Computed values

Mn2 Ni3 O24 P6 W1 [P1, #1] by r2SCAN+U => d_NN(P–O) 1.49 Å, d_NN(W–O) 1.85 Å, d_NN(Ni–O) 1.92 Å, d_NN(Mn–O) 2.03 Å
Ac2NiMnO6 [C2/m] by r2SCAN+U => d_NN(Mn–O) 1.91 Å, d_NN(Ni–O) 2.03 Å, d_NN(Ac–O) 2.62 Å
Sr2YRh4Sn3 [P-4m2] by r²SCAN => d_NN(Rh–Sn) 2.63 Å, d_NN(Y–Rh) 2.77 Å, d_NN(Sr–Sn) 3.42 Å
Mo3 Nb1 Ta4 [Pmmm, #47] by r²SCAN => d_NN(Ta–Mo) 2.75 Å, d_NN(Ta–Nb) 2.80 Å
Ba5 La3 Se8 [R3̄m, #166] by r2SCAN+rVV10 => d_NN(La–Se) 3.08 Å, d_NN(Ba–Se) 3.19 Å
Cu3 Pd1 Zn6 [P2₁/m, #11] by r²SCAN => d_NN(Cu–Zn) 2.51 Å, distance between nearest zinc atoms 2.58 Å, d_NN(Pd–Zn) 2.61 Å
Bi1 Br2 Gd1 O2 [P4mm, #99] by r2SCAN+rVV10 => d_NN(Gd–O) 2.28 Å, d_NN(Bi–O) 2.30 Å, d_NN(Gd–Br) 3.14 Å, d_NN(Bi–Br) 3.21 Å
Br8 Rb1 Tl3 [C2/m, #12] by r2SCAN+rVV10 => d_NN(Tl–Br) 2.58 Å, d_NN(Rb–Br) 3.46 Å